a-SiO2 with an OH site density of 4.1 sites/nm², GeH4 adsorbed, supercell area of 1.45 nm² / r²SCAN+rVV10 (remark: one patch of a glass that a learned potential made; the reference surface relaxed to a lower form; the slab has a lower form) / shortest adsorbate–surface Ge–O distance (Ge of the adsorbate, O of the surface) 3.25 Å / Q_Bader(adsorbate) 0.02 e